{"formula": "a-In-Ga-O (In:Ga = 1:2) containing an H_i defect", "case": "average over 6 sites with 2 In around the site", "xc": "HSE06 hybrid DFT", "remark": "a learned potential made the glass; probably too shallow; leaves out levels buried in the valence band", "filled Kohn-Sham level of H relative to the conduction band minimum, charge -1 [eV]": -2.48}
{"formula": "a-In-Ga-O (In:Ga = 1:1) containing an H_i defect", "case": "average over 3 sites with 2 Ga around the site", "xc": "HSE06 hybrid DFT", "remark": "a learned potential made the glass; probably too shallow; leaves out levels buried in the valence band", "filled Kohn-Sham level of H relative to the conduction band minimum, charge -1 [eV]": -2.28}
{"formula": "interstitial H in a-InGaZnO4 at a reduced density of 5.24 g/cm³", "case": "average over 5 sites with 2 Zn around the site", "xc": "HSE06 hybrid DFT", "remark": "a learned potential made the glass; probably too shallow; leaves out levels buried in the valence band", "filled Kohn-Sham level of H relative to the conduction band minimum, charge -1 [eV]": -2.03}
{"formula": "interstitial H in amorphous In-Ga-Zn oxide (In:Ga:Zn = 3:1:2)", "case": "mean over 10 sites with 1 In + 1 Zn around the site", "xc": "HSE06 hybrid DFT", "remark": "a learned potential made the glass; probably too shallow; leaves out levels buried in the valence band", "filled Kohn-Sham level of H relative to the conduction band minimum, charge -1 [eV]": -1.77}
{"formula": "hydrogen interstitial (H_i) in amorphous In2O3", "case": "average over 3 sites with 3 In around the site", "xc": "HSE06 hybrid DFT", "remark": "a learned potential made the glass; probably too shallow; leaves out levels buried in the valence band", "filled Kohn-Sham level of H relative to the conduction band minimum, charge -1 [eV]": -1.61}
{"formula": "hydrogen interstitial (H_i) in amorphous Ga2O3", "case": "average over 13 sites with 2 Ga around the site", "xc": "HSE06 hybrid DFT", "remark": "a learned potential made the glass; probably too shallow; leaves out levels buried in the valence band", "filled Kohn-Sham level of H relative to the conduction band minimum, charge -1 [eV]": -2.95}
{"formula": "interstitial H in amorphous In-Ga-Zn oxide (In:Ga:Zn = 2:1:1)", "case": "mean over sites", "xc": "DD-PBE0", "remark": "a learned potential made the glass; leaves out levels buried in the valence band, so may be too shallow", "filled Kohn-Sham level of H relative to the conduction band minimum, charge -1 [eV]": -2.70}
{"formula": "interstitial H in amorphous In-Ga-Zn-O with an In:Ga:Zn atomic ratio of 2:2:1", "case": "mean value over the sites", "xc": "HSE06 hybrid DFT", "remark": "a learned potential made the glass; probably too shallow; leaves out levels buried in the valence band, so may be too shallow", "filled Kohn-Sham level of H relative to the conduction band minimum, charge -1 [eV]": -2.00}